{"formula": "indium sesquitelluride", "sg": "Cc", "xc": "r2SCAN+rVV10", "net magnetization [μB/atom]": 0.0}
{"formula": "strontium orthoborate", "sg": "R-3c", "xc": "r2SCAN", "theoretical density [g/cm3]": 4.26, "formation energy ΔE_cp relative to the most competing phases [meV per atom]": -80, "cohesive energy per atom [eV per atom]": 6.26}
{"formula": "Ni3InSnSe2", "sg": "R-3m", "xc": "r2SCAN+rVV10", "bulk elastic modulus [GPa]": 89}
{"formula": "Cs2In4O7(11-22) surface", "sg": "P-31m", "xc": "r2SCAN+rVV10", "specific surface energy [J m⁻²]": 1.0}